Calculated properties

In2Sc3AlN6 (Cm) was studied in SevenNet-l3i5 (machine-learned potential), where its Voigt–Reuss–Hill shear modulus equals 38.47 GPa, its aggregate Young's modulus Y (VRH) equals 104.5 GPa and its maximum phonon frequency at Γ (simulation cell) equals 672.3 cm⁻¹. Within optB88-vdW, 1T-tantalum diselenide (#164) is found to have an E_f of -0.83 eV atom⁻¹. Within PBE, a neutral oxygen self-interstitial (O_i) in NbO6Pb2Ti (#123) (supercell of 30 atoms) (remark: doubtful: the average over energy may be far from the value at the Fermi level itself, and can even change the other way) is found to have a density of states within about 0.4 eV of the Fermi energy of 0.117 states/eV per atom. Within SevenNet-l3i5 (machine-learned potential), a neutral niobium vacancy (VNb) in ferroelectric lithium niobate (40-atom supercell, elemental reference states) is found to have an energy of formation of 16.04 eV.